Calculated properties

DFT-LDA run on antipolar orthorhombic (Pbca) Hf0.5Zr0.5O2 doped with 3.12 cat.% Mg, charge-compensated by oxygen vacancies on 1.56% of the O sites, in-plane cell vectors of the polar phase's (111) plane scaled by +1% biaxial strain, own orientation of lowest energy, one special quasi-random Zr16Hf15MgO63 cell (remark: not checked against measurements) finished: shortest cell edge in the pseudocubic setting = 5.001 Å, intermediate-length cell edge in the pseudocubic setting = 5.042 Å, longest pseudocubic lattice constant = 5.217 Å